We ran r2SCAN+rVV10 on Sr2HgBr6 (P21/c) and found that its ΔEf is -1.78 eV per atom. We ran r2SCAN meta-GGA on La₃Mn₄Sn₄ (Immm, orthorhombic) and found that its ΔEf is -0.56 eV per atom. When SrMg₅Ag₂ (Immm, orthorhombic) is calculated with r2SCAN meta-GGA, the ΔEf is -0.15 eV per atom. We ran r2SCAN meta-GGA on Ni8Zn2Sn (C2/m) and found that its ΔEf is -0.10 eV per atom. When TlPaSiO5 (C2/c) is calculated with r2SCAN meta-GGA, the ΔEf is -2.93 eV per atom. We ran r2SCAN+rVV10 on Pt₃CrTe₈ (C2/m, monoclinic) and found that its ΔEf is -0.41 eV per atom. When TiMnAl2 (Cmcm) is calculated with r2SCAN meta-GGA, the ΔEf is -0.25 eV per atom. We ran r2SCAN meta-GGA on Cu₈Sb (I4/mmm, tetragonal) and found that its ΔEf is 0.06 eV per atom. We ran r2SCAN+U+rVV10 on francisite (BiCu₃O₂(SeO₃)₂Cl) and found that its ΔEf is -1.00 eV per atom. We ran r2SCAN+rVV10 on C10H10N8O6S (C2/c) and found that its ΔEf is -0.39 eV per atom. We ran r2SCAN meta-GGA on Ca₄Ag₂AuZn (R3̄m, rhombohedral) and found that its ΔEf is -0.40 eV per atom. We ran r2SCAN+rVV10 on BaSr₂MgI₈ (P2/m, monoclinic) and found that its ΔEf is -1.73 eV per atom.